Simulation summary

At the r²SCAN+U level, monoclinic Ba2 O8 Sn3 (C2/m) shows a volume of 16.2 Å³/atom.
At the r²SCAN+rVV10 level, a (01-12)-oriented α-GaPO<sub>4</sub> surface (P3<sub>1</sub>21) shows an EA (semi-local DFT) of 3.10 eV and a semilocal IP of 8.46 eV.
At the DFT (r2SCAN) level, Li5Ga4 (P-3m1) shows an elastic shear modulus of 43 GPa and an elastic modulus (E) of 98 GPa.
According to DFT (r2SCAN), La3O3(PO4) (C2/m) has a crystallographic density D<sub>x</sub> of 5.26 g/cm³, an energy relative to competing phases of -27 meV/atom and an E<sub>coh</sub> per atom of 6.69 eV/atom.
At the DFT (r2SCAN) level, Fe2Rh2Al (R-3m) shows an elastic shear modulus of 83 GPa and an elastic modulus (E) of 217 GPa.
According to DFT (r2SCAN), a (0001)-oriented hexagonal Cu2 La1 Mg1 surface (P6<sub>3</sub>/mmc) has a specific surface energy of 0.92 J/m^2.
According to DFT (r2SCAN), a (21-30)-oriented hexagonal Al3 Ir1 Zr2 surface (P6<sub>3</sub>/mmc) has a specific surface energy of 1.88 J/m^2.
According to DFT (r2SCAN), Hg2CdZnS4 (I-42m) has an optical dielectric constant calculated with r2SCAN of 7.24.
According to r²SCAN+rVV10, the (101) surface of Cu2BeSiTe4 (I-4) has a specific surface energy of 0.58 J/m^2.
At the DFT (r2SCAN) level, hexagonal Fe1 Sn2 Zr6 (P-62m) shows a volume of 21.6 Å³/atom.
At the DFT (r2SCAN) level, the (01-11) surface of Mo2In (P-3m1) shows a r2SCAN E<sub>ads</sub>(N<sub>2</sub>, molecular) of -0.82 eV.
According to hybrid DFT (HSE06), ScGaN2 (Pmc21) has a minimum vertical separation between the two lowest conduction bands near the CBM (HSE06, up to 5 eV) of 1.16 eV.
According to hybrid DFT (HSE06), triclinic As1 In3 Se6 (P-1) has a calculated minimum vertical gap between the valence and conduction bands of 1.90 eV and a calculated energy gap including spin-orbit interaction of 1.41 eV.
At the r²SCAN+U level, a (311)-oriented MnAl<sub>2</sub>O<sub>4</sub> spinel surface (Fd-3m) (remark: may be polar) shows a specific surface energy of 1.78 J/m^2.
At the DFT (r2SCAN) level, orthorhombic Nb2 O4 Sr1 (Pbcm) (remark: no self-trapped carrier was found) shows an E<sub>ST</sub> (hole) of 0.00 eV.
According to DFT-PBEsol, the (102) surface of Ca2In (Pnma) has a specific surface energy of 0.71 J/m^2.
According to r²SCAN+rVV10, calcite-type GaBO<sub>3</sub> has an average electron effective mass of 0.59 m0.
At the DFT (r2SCAN) level, the point defect F<sub>i</sub> in monoclinic C3 Ti2 V2 (C2/m) shows an E<sub>b</sub> of one added F atom of 2.89 eV, a volume occupied by a single inserted F atom of 6.1 Å³ and a change in total magnetization of the cell upon insertion of one F atom of 0.00 μ_B.
At the DFT (r2SCAN) level, monoclinic Mg1 Na2 O4 Si1 (Pc) shows a crystallographic density D<sub>x</sub> of 2.69 g/cm³, an energy relative to competing phases of -8 meV/atom and an E<sub>coh</sub> per atom of 5.15 eV/atom.
According to r²SCAN+rVV10, the (111) surface of vacancy-ordered double perovskite Rb2PdBr6 (Fm-3m) has an ionisation energy of 6.35 eV.
At the DFT (r2SCAN) level, a (010)-oriented orthorhombic Ge1 Li1 O4 Sc1 surface (Pnma) shows an ionisation energy of 6.87 eV.
According to r²SCAN+rVV10, a (210)-oriented cubic Br3 Ca3 Sb1 surface (Pm-3m) has a specific surface energy of 0.59 J/m^2.
At the r²SCAN+rVV10 level, a (211)-oriented cubic B12 U1 surface (Fm-3m) shows a specific surface energy of 3.51 J/m^2.
According to DFT-PBEsol, tetragonal Nb7 O32 Ru1 Si8 (I-42m) has a largest local moment of 2.64 μ_B, a magnetization of 0.02 T, an abs(P(E<sub>F</sub>)) of 100 % and an energy change from FM to the most stable non-FM ordering of -7 meV per magnetic atom.
At the DFT (r2SCAN) level, orthorhombic Ba1 Mg2 O3 (Immm) (ISPIN = 1) shows a crystallographic density D<sub>x</sub> of 4.84 g/cm³.
According to RPBE, a (001)-oriented tetragonal As1 Be2 Ta5 surface (I4/mcm) has an E<sub>ad</sub> of O using RPBE of -3.073 eV.
At the hybrid DFT (HSE06) level, Ba5Ti2N6 (P-1) shows a volume of 20.0 Å³/atom.
According to DFT (r2SCAN), the (30-2) surface of SrPt2As2 (P21/c) has a specific surface energy of 0.66 J/m^2.
According to DFT-PBEsol, rhombohedral Al1 In1 O2 (R-3m) has a net spin moment of 0.00 μB per atom.
At the r²SCAN+rVV10 level, a (100)-oriented B1 LaAs surface shows a workfunction of 3.85 eV.
According to DFT (r2SCAN), orthorhombic Os2 Si1 (Pnma) has a volume of 13.3 Å³/atom.
According to DFT (r2SCAN), orthorhombic Ni1 Si2 Sm3 (Pnma) has a formation energy of -0.75 eV/atom.